r2SCAN with HSE06 band edges gives interstitial Ta in hexagonal La2O3 [P-3m1] (remark: a lower state may be missing; a further charge may be stable) a maximum stable charge state, q$_{max}$ of 5 e and a lowest stable net charge of 0.00 e.
PBEsol gives the Σ5 (430)/(100)[001] asymmetric tilt grain boundary in CsCl-type NiAl (remark: not checked against measurements) a work of separation of 3.36 J m-2.
PBEsol (partly with r2SCAN force constants) + T-matrix and Boltzmann transport gives Sb on B's site in zinc-blende BP [F-43m] (charge +2, no free-carrier scattering, 1e20 defects/cm³) (remark: the same calculation in r2SCAN missed its lab check on dopants that give free carriers; from a small supercell, whose images affect the defect strongly) a mean phonon-defect scattering rate τ⁻¹ at a frequency of 1.5 THz of 0.72 ns⁻¹, a mean phonon-defect scattering rate τ⁻¹ at a frequency of 2 THz of 3.2 ns⁻¹, a mean phonon-defect scattering rate τ⁻¹ at a frequency of 3 THz of 93 ns⁻¹, a mean phonon-defect scattering rate τ⁻¹ at a frequency of 4 THz of 360 ns⁻¹, a mean phonon-defect scattering rate τ⁻¹ at a frequency of 6 THz of 64 ns⁻¹ and a mean phonon-defect scattering rate τ⁻¹ at a frequency of 8 THz of 110 ns⁻¹.
r2SCAN+rVV10 gives one Zn atom on a substrate-free 1T-HfS$_{2}$ single layer with an isolated S vacancy in the upper atomic plane of S (adsorption from the upper side, relaxed) (remark: this method missed its lab check) a height relative to the layer mid-plane (negative below) of 1.77 Å.
r2SCAN+rVV10 predicts that charge-compensated Ca-doped tetragonal ZrO$_{2}$ (P42/nmc) with Ca on 6.25% of cation sites and vacancies on 3.12% of O sites (epitaxially strained to the (001) plane of the polar phase at -2% biaxial strain, in its own lowest-energy orientation, single Zr$_{30}$Ca$_{2}$O$_{62}$ SQS) (remark: not checked against measurements) has a short lattice constant of the pseudocubic cell of 4.989 Å, a middle pseudocubic lattice parameter of 5.116 Å and a max(a$_{pc}$, b$_{pc}$, c$_{pc}$) of 5.198 Å.
r2SCAN gives an O atom (bonded to 1 In, 1 Ga and 1 Zn; 3.31 Å from the defect) at an O vacancy (charge +2; the missing O was bonded to 3 In and 1 Ga; nearest metals Ga at 1.6 Å, In at 2.1 Å, In at 2.5 Å, In at 2.8 Å and In at 3.3 Å) in amorphous In-Ga-Zn oxide (In:Ga:Zn = 4:1:1) (remark: not checked against measurements; a learned potential made the glass; without the cell's charged background, about 0.2 eV higher per unit of positive charge; with the core hole its sign may differ) an initial-state O 1s core-level binding energy shift relative to the O average in the defect-free film of 0.04 eV and an initial-state O 1s core-level binding energy shift relative to the same atom in the defect-free structure of -0.11 eV.
r2SCAN gives the 12 O atoms (those within 4 Å of the defect) at an O vacancy holding one H (charge -1; as H on metal; the missing O was bonded to 2 In and 2 Zn; nearest metals Zn at 2.0 Å, Zn at 2.1 Å, In at 2.1 Å, In at 2.3 Å and In at 3.7 Å) in amorphous In-Ga-Zn-O (In:Ga:Zn = 5:1:6) (remark: not checked against measurements; a learned potential made the glass; metals trap two of the electrons, and in HSE06 such forms are almost never as stable as charge +1; includes a lasting rearrangement of the glass; without the cell's charged background, about 0.2 eV higher per unit of positive charge) a mean initial-state chemical shift in O 1s binding energy with respect to the same sites in the defect-free host of 0.06 eV.
r2SCAN predicts that interstitial S in Cu [Fm-3m] (most stable site, S next to 6 Cu) has a S Bader charge of -0.73 e and a V$_{Bader}$(S) of 13.4 Å³.
transition-state theory on optB88-vdW//r2SCAN+rVV10 gives the reaction O-H* + AlMe2(OiPr) → O-AlMe(OiPr)* + CH4 (AlMe2(OiPr) = isopropoxodimethylaluminium) at a full inhibitor layer of acetic acid (bound by AcOH + OH* → C2H3O2* + H2O; 3.4 per nm²), less one molecule per cell, on amorphous SiO$_{2}$ with 4.1×10¹⁴ OH/cm² (at a gas pressure of 10 Pa, in a 1.45 nm² simulation cell) (remark: not checked against measurements; one patch of a glass that a learned potential made; the slab has a lower form; with estimated vibrations) a log10 of the site-normalized net reaction rate in s⁻¹ at 150 °C, with competing channels neglected of 4.0, a log10 of the site-normalized net reaction rate in s⁻¹ at 250 °C, with competing channels neglected of 3.7 and a log10 of the site-normalized net reaction rate in s⁻¹ at 350 °C, with competing channels neglected of 2.8.
r2SCAN predicts that an O atom (bonded to 2 In and 2 Zn; 3.15 Å from the defect) at interstitial H (charge -1; as H on metal; nearest metals In at 1.9 Å, In at 1.9 Å, Zn at 3.0 Å, Ga at 3.3 Å and In at 3.4 Å) in amorphous In-Ga-Zn-O (In:Ga:Zn = 2:2:1) (remark: not checked against measurements; a learned potential made the glass; usually not the lowest form at this charge; without the cell's charged background, about 0.2 eV higher per unit of positive charge; with the core hole its sign may differ) has an initial-state O 1s core-level binding energy shift relative to the O average in the defect-free film of -0.23 eV and an initial-state O 1s core-level binding energy shift relative to the same atom in the defect-free structure of -0.06 eV.
transition-state theory on r2SCAN+rVV10 predicts that the reaction Hf(OiPr)4 → C12H27HfO4* + H* (by C-H scission; Hf(OiPr)4 = tetraisopropoxohafnium) at a full inhibitor layer of butanethiol (bound by BuSH → C4H9S* + ½ H2; 5.7 per nm²), less one molecule per cell, on clean (0001) surface of ruthenium (at a gas pressure of 10 Pa, in a 1.57 nm² simulation cell) (remark: not checked against measurements; an unconfirmed saddle; with estimated vibrations) has an Arrhenius activation energy for reaction from the adsorbed state (250 °C) of 0.95 eV, a log10 of the pre-exponential factor for the reaction from the adsorbed state in s⁻¹ at 250 °C of 11.4, a log10 of the rate constant from the adsorbed state in s⁻¹ at 250 °C of 2.2, a log10 of the back-reaction rate constant in s⁻¹ at 250 °C of 9.0 and a log10 of the probability of reaction per gas-surface collision at 250 °C of -8.7.
PBEsol on r2SCAN geometries gives Ag dissolved in Ta [Im$\bar{3}$m] (remark: the same calculation in r2SCAN missed its lab check on differences between solutes) an activation energy for vacancy-mediated diffusion at equilibrium, referenced to the most stable site of 4.00 eV.
PBEsol gives off-center substitutional Ar at the Ti site in Si$_{2}$Ti [Fddd] (a < b < c) (remark: not checked against measurements; a host atom left its site as it relaxed) an E$_{f}$ − E$_{f}$,min for Ar sites, Ti-rich limit bounded by zero native defect formation energy of 4.23 eV, an E$_{f}$ − E$_{f}$,min for Ar sites, Si-rich limit bounded by zero native defect formation energy of 0.00 eV and a defect formation energy relative to the lowest-energy Ar site, with chemical potentials halfway between their extremes of 1.59 eV.
ωB97M-V//PBE0-D3(BJ) predicts that the gas-phase reaction TaEtCl4 → TaHCl4 + C2H4 (remark: not checked against measurements; the saddle lies below the separated products) has a one-step activation enthalpy at 298 K of 101.7 kJ mol⁻¹, a Gibbs activation energy of the one-step reaction at 298 K and 1 bar of 106 kJ mol⁻¹, a Gibbs activation energy of the one-step reaction at 500 K and 1 bar of 109 kJ mol⁻¹ and a Gibbs activation energy of the one-step reaction at 700 K and 1 bar of 111 kJ mol⁻¹.
scalar-relativistic CCSD(T) gives the antimony–xenon neutral-atom pair in isolation (lowest state found, classical two-body scattering using the repulsive portion of V(R), COM collision energy) (remark: not checked against measurements) a transport cross-section σ$_{tr}$ at E = 100 eV of 6.23 Å² and a transport cross-section σ$_{tr}$ at E = 300 eV of 3.87 Å².
r2SCAN predicts that an O atom (neighbours Ga at 1.84 Å (which has 4 O), Ga at 1.90 Å (4 O), Zn at 2.12 Å (4 O)) in amorphous In-Ga-Zn-O (In:Ga:Zn = 1:3:6) (pristine, quenched model 2) (remark: not checked against measurements; a learned potential made the glass) has an initial-state O 1s core-level binding energy shift relative to the O average in the defect-free film of 0.41 eV.
transition-state theory on optB88-vdW//r2SCAN+rVV10 gives the reaction [C2H3O2]* + HfCpCl3 → Cl* + [C2H3O2]Hf(C5H5)Cl2* (HfCpCl3 = trichloro(cyclopentadienyl)hafnium) at a full inhibitor layer of acetic acid (bound by AcOH → C2H3O2* + ½ H2; 7.4 per nm²) on bare W(110) (1.48 nm² cell, gas at 10 Pa) (remark: not checked against measurements; from a constrained structure, not a true saddle; the final products' energy is unknown; with estimated vibrations) a log10 of the site-normalized net reaction rate in s⁻¹ at 150 °C, with competing channels neglected of -50.7, a log10 of the site-normalized net reaction rate in s⁻¹ at 250 °C, with competing channels neglected of -41.3 and a log10 of the site-normalized net reaction rate in s⁻¹ at 350 °C, with competing channels neglected of -34.9.
r2SCAN-D4/SMD//B3LYP-D4 with no outer waters predicts that the aqueous conversion of [Cu(OH)3(H2O)]⁻ (square planar, doublet) to [Cu(OH)3]⁻ (T-shaped, doublet) (any H2O consumed or released counted as liquid water) (remark: not checked against measurements) has a standard ΔG at 25 °C of 3.6 kJ mol⁻¹.
HSE06 ΔSCF on r2SCAN+rVV10 geometries predicts that a Si atom (bonded to 3 H and N; one of 3 alike) of intact adsorbed trisilylamine on clean Si(100)-p(2×2) surface with asymmetric dimers (at a coverage of 0.85/nm²) (remark: its lab check passed, but had no case like this; at best metastable, as a reacted form is lower) has a Si 2p3/2 binding energy (referenced to the vacuum level of the adsorbate-free surface, calibrated to one measured line) of 106.71 eV and a XPS chemical shift of Si 2p3/2 from the substrate component of 2.41 eV.
transition-state theory on HSE06-D3(BJ)//r2SCAN+rVV10 predicts that the reaction N-H* + MoO2Cl2 → N-MoO2Cl* + HCl on AlN(0001) with 75% of the surface Al atoms bearing NH$_{2}$ and 25% bearing NH$_{3}$ (at a gas pressure of 10 Pa, in a 1.00 nm² simulation cell) (remark: r2SCAN+rVV10 missed its lab check on sticking probabilities; a higher saddle may lie on the way; a lower path may exist; other bonds change too; the adsorbed by-product has given its proton to another atom; the polar slab has an unscreened field; the saddle may be that of another motion) has a log10 of the back-reaction rate constant in s⁻¹ at 250 °C of 1.5.
transition-state theory on rev-vdW-DF2//r2SCAN+rVV10 gives the reaction O-H* + Ru(cymene)(chd) → O-Ru(chd)(cymene·H)* (Ru(cymene)(chd) = (1,3-cyclohexadiene)(p-cymene)ruthenium) on amorphous Al2O3 with 7.2 OH per nm² (1.11 nm² cell, gas at 10 Pa) (remark: this method missed its lab check on sticking probabilities; a lower path may exist; an approximate top, which may be no true saddle; crowded by its periodic images; includes a surface proton's move; one patch of a glass that a learned potential made; the slab has a lower form) a log10 of the rate constant from the adsorbed state in s⁻¹ at 250 °C of -6.7.
PW6B95-D3(BJ)//ωB97X-D3(BJ) gives the gas-phase reaction Al(CH3CH(CH3)O)(CH3)2 + cyclo[OSiH2OSiH2] → Al(OSiH2OSiH2OCH(CH3)2)(CH3)2 (second reactant: a molecular model of a siloxane ring of two Si; surface modeled: silica) (remark: not checked against measurements; the new group bends back onto the metal, which a surface may not allow; the bond is only partly broken in the product) an enthalpy of reaction at 298 K of -217.1 kJ mol⁻¹.
ωB97M-V//ωB97X-D3(BJ) gives the gas-phase dissociation AsH2(OH)⁺ → AsH2⁺ + OH (remark: not checked against measurements) a fragmentation energy at 0 K of 3.12 eV.
RPBE on r2SCAN geometries gives shear displacement of 1/2[110] across the (001) slip plane in NiSi$_{2}$ [Fm$\bar{3}$m] (interplanar spacing 1.35 Å at the slip plane) (remark: not checked against measurements) an unstable stacking energy, atoms relaxed only perpendicular to the fault plane of 1650 mJ/m².